Task: estimate the r²SCAN+D4 result for F4 S1 in I-43m, #217.
Answer: calculated density 2.37 g/cm^3 and energy relative to the most stable decomposition products 133 meV/atom